Computed values

Q: What does ωB97M-V/SMD//B3LYP-D4 with no outer waters give for the [Fe(H3SiO4)2(H2O)4] species in an aqueous medium (octahedral, quintet, ligand bound by 2 O, protonated at O ×6; ligand, in any protonation state: silicate)?
A: The intrinsic atomic orbital charge on Fe is 1.41 e, the mean intrinsic atomic orbital charge per H3SiO4 ligand is -0.83 e, the mean intrinsic atomic orbital charge per water ligand is 0.06 e, the intrinsic atomic orbital charge on the most positive H is 0.430 e and the spin population on Fe is 3.77.